InGaAsSb in Pmm2, no. 25, under uniaxial strain of -4.5% in the [100] direction | SG4 | lowest ω_opt(Γ) (< 0 if imaginary): 23.15 cm⁻¹
AuAs (gold arsenide) in Imma, no. 74 | PBEsol | lowest ω_opt(Γ) (< 0 if imaginary): 47.53 cm⁻¹